Calculated properties

Hf on Si's site next to interstitial H in α-quartz SiO2 in P3221 (charge 0, spin 1/2, about C1 symmetry, nucleus: O with 2 Si at 1.61 Å, 2.53 Å from the atom with the most spin) was studied in DFT-HSE06 (remark: this charge is never the stable one), where its ¹⁷O principal hyperfine coupling constant (smallest in magnitude) equals -1.33 MHz, its oxygen-17 hyperfine interaction tensor eigenvalue with the middle absolute value equals -1.37 MHz, its ¹⁷O A-tensor eigenvalue of largest magnitude equals -10.0 MHz and its A_iso^core(¹⁷O) equals 2.01 MHz.
A defect pair of a vacant Hf site and a vacant O site (Va(Hf)–Va(O)) in o-hafnium dioxide in Pca21 (charge -3, spin 1/2, on the O site with 3 Hf at a mean 2.10 Å, about C1 symmetry, nucleus: O with 4 Hf at 2.07 to 2.25 Å, 5.41 Å from the atom with the most spin) was studied in DFT-HSE06 (remark: the electron may be partly the host's own), where its ¹⁷O principal hyperfine coupling constant (smallest in magnitude) equals -13.9 MHz, its oxygen-17 hyperfine interaction tensor eigenvalue with the middle absolute value equals -14.0 MHz, its ¹⁷O A-tensor eigenvalue of largest magnitude equals -19.8 MHz and its A_iso^core(¹⁷O) equals 1.24 MHz.